HfO2 (hafnium oxide) (#29), complex formed by Sc at the Hf position and Ta at the Hf position, charge -1, spin 1/2, about C1 symmetry, nucleus: Hf with 7 O at 2.04 to 2.23 Å, 3.45 Å from the atom with the most spin / HSE06 (remark: hardly checked against measurements for such a metal; the electron may be partly the host's own; the isotropic part lacks core polarization) / ¹⁷⁷Hf principal hyperfine coupling constant (smallest in magnitude): 16.9 MHz / principal component of A(¹⁷⁷Hf) with the second-largest magnitude: 17.8 MHz / principal component of A(¹⁷⁷Hf) with the largest absolute value: 18.2 MHz